Compound, Symmetry, Theory, Result
triclinic BeSi3H6, #2, HSE06, calculated bandgap energy 3.2 eV
CaZr2N3, P-3m1, r2SCAN, rigidity modulus 147 GPa; modulus of elasticity 355 GPa
tetragonal Ca6MgZrIr, #129, r2SCAN, mass density 2.89 g cm⁻³; ΔE vs. competing phases 39 meV per atom; E_coh 3.20 eV atom⁻¹; DOS at E_F 0.83 per eV per atom
monoclinic KTeOF3, #4, DD-RSH-CAM with spin-orbit coupling, calculated E_g^dir − E_g (DD-RSH-CAM) 0.07 eV
rhombohedral Cu3Ag3Sn4Si6P12, #160, r2SCAN, rigidity modulus 43 GPa; modulus of elasticity 108 GPa
Hf2ZrTi2N5, I4/mmm, r2SCAN, B_0 274 GPa
Fe2BiO, I41/amd, r2SCAN, "width of the spectral range with hyperbolic behavior 0.00 eV; chroma C* 4; lightness in CIE L*a*b* colour space 80; a* (+ red, − green) 1; b* component in CIE L*a*b* color space -4; lowest principal plasma energy 1.50 eV"
hexagonal titanium(II) bromide, #194, r²SCAN+D4, B_0 20 GPa